Computed values

Q: What does HSE06 ΔSCF give for a Si atom (bonded to 1 H at 1.46 Å, 1 O at 1.64 Å and 2 Si at 2.33 to 2.35 Å; 0.7 Å into the Si from the interface) in a stack of SiO$_{2}$/Si(001) stack (structure 3) (remark: atoms' shifts narrowly missed their lab check; one small model of the interface; the frozen core made Si's shifts 12% too large in test molecules)?
A: The core-level Si 2p binding-energy shift (relative to the mean line inside the Si) is 0.94 eV.

Task: estimate the HSE06 ΔSCF on r²SCAN geometries result for S on Si's site next to Sb on Si's site in diamond cubic Si (Fd-3m) (charge +1, atom: Si with 1 S at 2.29 Å and 3 Si at 2.34 to 2.37 Å, 2.3 Å from the defect) (remark: such values missed their lab check; one k-point can split like atoms by about 0.3 eV; the frozen core may make Si's shifts 10 to 20% too large).
Answer: core-level Si 2p binding-energy shift (relative to the perfect crystal) 1.21 eV